Mo-Y-Zr-Al glass (20 at.% Y, 17 at.% Zr and 12 at.% Al, balance Mo) | r2SCAN (remark: a learned potential made the glass) | 300 K resistivity by the Kubo-Greenwood (KG) method: 164 μΩ cm
Zr-Ti-Al glass (27 at.% Ti and 10 at.% Al, balance Zr) | r2SCAN (remark: a learned potential made the glass) | 300 K resistivity by the Kubo-Greenwood (KG) method: 165 μΩ cm